We ran PET-MAD corrected by r2SCAN, by classical dynamics on Ag₂Nb₃Se₆ (Pbcn) (element: Ag, temperature: 600, vacancies: 0) and found that its log₁₀ D*_Ag (600 K, perfect crystal, value or upper limit) is -4.75 log₁₀ of cm²/s and its Ag diffusion activation energy E_a (pristine crystal, MD with a DFT-corrected MLIP) is 0.16 eV.